First-principles data

## low quartz (silicon(IV) oxide), Mg_{Si}–Mg_{Si}, charge -2, atom: O with 1 O at 1.50 Å and 2 Mg at 1.99 to 2.03 Å, 1.7 Å from the defect
r2SCAN ΔSCF results
remark: such values missed their lab check
initial-state contribution to the O 1s core-level shift relative to the perfect crystal: -1.19 eV

## SiO2-on-silicon system with (111) substrate orientation, O atom (bonded to 2 Si at 1.63 to 1.66 Å with an angle of 140°; 3.9 Å from the defect's centre; 0.8 Å into the amorphous SiO2 from the interface) at a Si dangling bond (backed by three Si, a centre of the Pb family) (charge 0; spin moment 1 μB; 0.9 Å into the Si from the interface) in a stack
PBEsol ΔSCF on HSE06 geometries results
remark: atoms' shifts narrowly missed their lab check; one small model of the interface
initial-state contribution to the O 1s core-level shift relative to the mean line position inside defect-free amorphous SiO2: 0.11 eV
core-hole relaxation contribution to the O 1s chemical shift vs. the defect-free a-SiO2 interior average: -1.18 eV

## bare amorphous Al2O3, surface O atom (bonded to 2 Al, and to O of the adsorbate; level with the adsorbate-free surface's top heavy atom) beside adsorbed atomic O, coverage 0.90 per nm²
r2SCAN ΔSCF on r2SCAN+rVV10 geometries results
remark: one small patch, and a learned potential made the glass
O 1s CLS in the initial-state approximation, relative to the substrate peak: 1.11 eV

## hydroxylated monoclinic HfO2(-111), with 2.3 terminal OH and 2.3 bridging OH per nm², surface O atom (bonded to O and 3 Hf; 2.2 Å below the adsorbate-free surface's top heavy atom; one of 2 alike) beside reacted ClF3 (split into ClF2 (on Hf) and F (on Hf)), coverage 0.76 per nm²
r2SCAN ΔSCF on r2SCAN+rVV10 geometries results
remark: its lab check passed, but had no case like this; other products may be lower
O 1s CLS in the initial-state approximation, relative to the substrate peak: 2.19 eV